Simulation summary

Crystal	Space group	Functional	Result
WSc$_{6}$Te$_{2}$	P-62m	DFT (r2SCAN)	mean imaginary part of the interband dielectric function from 800 to 2500 nm 30
CoPt2	P-3m1	DFT (r2SCAN)	average partial charge on cobalt by Bader partitioning 0.56 e; average partial charge on platinum by Bader partitioning -0.28 e
Ga$_{3}$Ru$_{4}$Fe	I4/mmm	DFT (r2SCAN)	number of electrons in occupied 3d states per Fe atom 6.4; mean energy of the filled iron 3d states measured from the Fermi level -3.51 eV; number of electrons in occupied 4d states per Ru atom 7.5; mean energy of the filled ruthenium 4d states measured from the Fermi level -2.31 eV; number of electrons in occupied 4s states per Ga atom 1.0; mean energy of the filled gallium 4s states measured from the Fermi level -7.50 eV
CuIr$_{2}$Rh$_{6}$	C2/m	DFT (r2SCAN)	color coordinate L* 91; CIELAB a* 0.00; CIELAB b* 2; CIELAB chroma 2